Computed values

[HSE06-D3(BJ)//r²SCAN+rVV10] model of the native oxide film on cobalt, wurtzite CoO(0001) with bridging OH at a surface density of 5.7 nm⁻², reaction O-H* + HfCp(NMe2)3 → O-Hf(C5H5)(NMe2)2* + HNMe2 (HfCp(NMe2)3 = (cyclopentadienyl)tris(dimethylamido)hafnium), cell footprint 1.40 nm² (remark: not checked against measurements): reaction energy from the separated reactants to the adsorbed products = -3.02 eV, ΔE_r for non-interacting reactants going to non-interacting products = -2.48 eV, ΔE_des (gaseous product) = 0.54 eV
[HSE06-D3(BJ)//r²SCAN+rVV10] SiOCH, modeled as methylated amorphous SiO2 with 2.8 Si-CH3 and 1.4 OH per nm², reaction O-H* + SiH(NMe2)3 → O-SiH(NMe2)2* + HNMe2 (SiH(NMe2)3 = tris(dimethylamino)silane), cell footprint 1.45 nm² (remark: not checked against measurements; one patch of a glass that a learned potential made; the slab may have a lower form): reaction energy from the separated reactants to the adsorbed products = -1.49 eV, ΔE_des (gaseous product) = 0.37 eV
[optB88-vdW//r²SCAN+rVV10] clean Cu(111) surface, reaction Ru(chd)(CO)3 → Ru(CO)3* + chd* (Ru(chd)(CO)3 = tricarbonyl(1,3-cyclohexadiene)ruthenium) at a full inhibitor layer of acetylacetone (enol) (bound by Hacac → C5H7O2* + ½ H2; 2.7 per nm²), cell footprint 1.48 nm² (remark: not checked against measurements; the inhibitors move aside, over an unknown barrier): reaction energy from the separated reactants to the adsorbed products = -0.68 eV
[rev-vdW-DF2//r²SCAN+rVV10] amorphous Si3N4 with 4.3 NH2 and 4.3 NH per nm², carrying the product of N-H* + Ru(dmpd)2 → N-Ru(dmpd)* + Hdmpd, reaction Ru(dmpd)* + H2 → RuH* + Hdmpd, cell footprint 1.16 nm² (remark: not checked against measurements; its edge-sharing tetrahedra may be unusually reactive; one patch of a glass that a learned potential made; the precursor's own reaction is doubtful; the slab has a lower form): reaction energy from the separated reactants to the adsorbed products = 0.27 eV, ΔE_r for non-interacting reactants going to non-interacting products = 2.68 eV, ΔE_des (gaseous product) = 2.41 eV